transition-state theory on RPBE//r²SCAN+rVV10 predicts that the reaction GeH3* → GeH* + H2(g) (elimination from an adsorbed fragment; the group's H leaves with one of its own H atoms) at two bonded surface atoms (Ge-GeH3 and Ge-H) on otherwise H-saturated Ge(110) (slab model with a 1.36 nm² lateral cell) (remark: not checked against measurements; a higher saddle may lie on the way; a lower path may exist; the surface rearranged as it relaxed) has a log10 of the rate constant of crossing the barrier in s⁻¹ (300 °C) of 0.0, a log10 of the rate constant of crossing the barrier in s⁻¹ (400 °C) of 2.0 and a log10 of the rate constant of crossing the barrier in s⁻¹ (500 °C) of 3.5. rev-vdW-DF2 predicts that CH3CH(CH2)NCHCH adsorbed on Ni/Si-terminated NiSi(010) (axes b < a < c) has a shortest bond from adsorbate C to surface Si of 1.85 Å, a shortest bond from adsorbate C to surface Ni of 2.26 Å, a shortest bond from adsorbate N to surface Si of 1.80 Å, a longest C-C bond length within the adsorbate of 1.53 Å and a longest C-N bond length within the adsorbate of 1.49 Å. HSE06 ΔSCF gives an O atom (bonded to 1 N at 1.33 Å and 2 Zn at 2.01 to 2.07 Å; bonded to the added N; 1.9 Å into the amorphous InGaZn4O7 from the interface) at an O vacancy with added N (charge +4; spin moment 1 μB; 1.7 Å into the amorphous InGaZn4O7 from the interface) in a stack of non-crystalline Al2O3 layer over a non-crystalline InGaZn4O7 underlayer (remark: atoms' shifts narrowly missed their lab check; one small model of the interface; the mean of any spin-split line; includes a wider rearrangement of the stack; atoms move off their sites) a core-level O 1s binding-energy shift (relative to the same atom without the defect) of 3.37 eV. r²SCAN gives a Ga atom (bonded to 5 O; to 4 O without the defect; 2.54 Å from the defect) at interstitial H (charge +1; as a hydroxyl; nearest metals Ga at 2.2 Å, Ga at 2.4 Å, Ga at 2.5 Å, In at 2.9 Å and Ga at 3.3 Å) in amorphous In-Ga-O with In:Ga = 1:2 (remark: not checked against measurements; a learned potential made the glass; without the cell's charged background, about 0.2 eV higher per unit of positive charge; with the core hole its sign may differ) an initial-state Ga 1s binding-energy shift (relative to its element's mean in the defect-free film) of 0.15 eV and an initial-state Ga 1s binding-energy shift (relative to the same atom without the defect) of -0.11 eV. r²SCAN predicts that Ta substituting for Co at the Σ11 (113)[1-10] symmetric tilt grain boundary in fluorite CoSi2 (one solute atom per 0.94 nm²) (remark: not checked against measurements; the host has moments that may be an artifact; the fracture surfaces are metastable) has a free-surface segregation energy from its most stable form, off the lattice sites beside an empty Co site, in bulk CoSi2 (negative if bound) (solute at its most stable site on either fracture surface) of -2.43 eV. ωB97X-D3(BJ) gives the transition state for gas-phase ligand exchange between SiHF3 and SiH4 to give SiH2F2 and SiH3F (singlet pathway) a Si-F distance (breaking bond) of 1.84 Å, a Si-F Mayer bond order (breaking bond) of 0.58, a Si-H distance (breaking bond) of 1.68 Å, a Si-H Mayer bond order (breaking bond) of 0.46, a Si-H distance (forming bond) of 1.61 Å and a Si-H Mayer bond order (forming bond) of 0.51. binary-encounter-Bethe (BEB) theory on G0W0 levels//ωB97X-D3(BJ) predicts that gaseous CrO2Cl2 (name: dichlorodioxochromium) (remark: not checked against measurements) has a peak total electron-impact ionization cross section of 12.3 Å² and an electron energy at the peak of the ionization cross section of 84 eV. r²SCAN molecular dynamics predicts that a primary Sb recoil in Sb2Te3 (tetradymite structure, 6-fold coordinated by Te, 140-atom supercell at 0 K, r2SCAN+rVV10 lattice constants, recoil ~3° from [10-10] and 42° from a bond direction, impact parameter 2.1 Å with the Te atom 2.4 Å ahead) has a farthest excursion of the struck atom (after a recoil of 6.91 eV) of 3.07 Å, a farthest excursion of the struck atom (after a recoil of 8.29 eV) of 3.39 Å, a farthest excursion of the struck atom (after a recoil of 9.09 eV) of 3.53 Å and a farthest excursion of the struck atom (after a recoil of 9.95 eV) of 3.67 Å. PBEsol ΔSCF on r²SCAN+rVV10 geometries predicts that a surface O atom (bonded to N of the adsorbate; 2.7 Å above the adsorbate-free surface's top heavy atom) beside reacted NF3 (split into NO (with O from the slab, on La and O) and 3 × F (on La)) on bare h-La2O3(0001) (adsorbed at a surface density of 0.83 × 10¹⁴ per cm²) (remark: its lab check passed, but had no case like this; the substrate's O line converged slowly; other products may be lower; a little less sure, as it converged slowly) has a core-level O 1s binding-energy shift (relative to the substrate's own line) of 3.97 eV. harmonic transition-state theory on r²SCAN+rVV10//rev-vdW-DF2 predicts that Ru(tmm)(CO)3* → Ru(CO)3* + tmm* on Ru(10-15) at a precoverage of 8.9 O per nm² (1.69 nm² cell, tmm: trimethylenemethane) (remark: the same calculation in rev-vdW-DF2 missed its lab check on clean surfaces' barriers; the layer rearranges into a higher form than its reference, and a lower one may exist; an adsorbed state may be short-lived; the layer has a lower arrangement that the search missed; the search may have missed a lower arrangement of the layer; may be too fast, as any rise to the separated fragments isn't counted) has a log10 of the forward rate constant in s⁻¹ (200 °C) of 1.7, a log10 of the forward rate constant in s⁻¹ (300 °C) of 3.9 and a log10 of the forward rate constant in s⁻¹ (400 °C) of 5.4. r²SCAN gives the complex formed by interstitial Li and Li replacing Ga in hexagonal GaN (charge state -1) a Bader charge of N (one atom 1.8 Å from the defect's centre) of -1.70 e, a Bader charge of N (mean over 2 atoms 1.9 Å from the defect's centre) of -1.68 e, a Bader charge of N (one atom 2.8 Å from the defect's centre) of -1.68 e, a Bader charge of Ga (mean over 2 atoms 2.8 Å from the defect's centre) of 1.56 e, a Bader charge of Ga (mean over 2 atoms 2.9 Å from the defect's centre) of 1.59 e and a Bader charge of N (mean over 3 atoms 3.2 Å from the defect's centre) of -1.64 e. TASK on r²SCAN geometries predicts that InAlP2(P-4m2):C_P 1.56%, 3.4×10²⁰ cm⁻³ (ordered alloy, neutral dopants in a periodic supercell, undoped r2SCAN lattice parameters, without SOC) (remark: not checked against measurements) has a shift on doping of the lowest level into which the conduction band edge splits of 0.016 eV, a spectral weight of the lowest level into which the conduction band edge splits of 91 %, a shift on doping of the second-lowest level into which the conduction band edge splits of 0.092 eV and a spectral weight of the second-lowest level into which the conduction band edge splits of 7 %. optB86b-vdW on r²SCAN geometries predicts that vacancy-mediated migration of Li in RuTi in Pm-3m (substituting for Ru, as a complex with a vacant Ru site) (remark: not checked against measurements; an upper bound; activation energies built on it missed their lab check) has a migration barrier (in all three dimensions) of 4.03 eV and a top of the highest hop in which the guest moves (above the lowest guest-vacancy pair) of 2.54 eV. LAK on r²SCAN geometries predicts that an In atom (bonded to 6 O; 3.43 Å from the defect) at an O vacancy holding one H (charge +1; as H on metal; the missing O was bonded to 4 In; nearest metals In at 2.1 Å, In at 2.2 Å, In at 2.4 Å, In at 2.8 Å and Zn at 3.7 Å) in amorphous In-Zn oxide (In:Zn = 2:1) (remark: such values missed their lab check, which had only other elements; a learned potential made the glass; the structure isn't a minimum in HSE06) has a quadrupole coupling C_Q of ¹¹⁵In of -240 MHz. G0W0@r²SCAN + r²SCAN relaxation energies predicts that Ir on Al's site in Ga3AlP4 in P-43m (an ordered alloy) (remark: spin-orbit coupling matters here, and is left out; less sure for a partly filled d or f shell; a lower state may be missing; not converged with the cell's size; not checked against measurements) has a transition level above valence band (+2/+1) of 0.34 eV. HSE06 on r²SCAN+rVV10 geometries predicts that polar orthorhombic (Pca21) Hf0.5Zr0.5O2 with Ce on 12.5% of the cation sites ((001) film at +2% biaxial strain, one quasi-random Hf14Zr14Ce4O64 cell, lowest unconstrained path found for polarization reversal in 32 formula units) has a computed band gap (at the transition state) of 3.8 eV.